Calculated properties

Compound & System & Method & Remark & Computed band center of the majority-spin Tl p states within the gap relative to E$_{VBM}$ [eV] & Computed lower edge of the majority-spin Tl p in-gap level relative to the valence band maximum [eV] & Computed E$_{top}$ of the majority-spin Tl p gap level − E$_{VBM}$ [eV] & Occupation of the majority-spin Tl-p level between the VBM and CBM [%] & Tl weight of the majority-spin Tl p gap level [%] \\
\hline
cubic SiC (3C, F-43m) with 6.25% of the carbon atoms replaced by thallium (3.0×10²¹ cm⁻³) & neutral dopants on a regular lattice, r2SCAN cell of the dopant-free crystal, SOC off & TASK on r2SCAN geometries & not checked against measurements; the valence band edge is ill-defined & 1.58 & 1.04 & 2.08 & 85 & 32 \\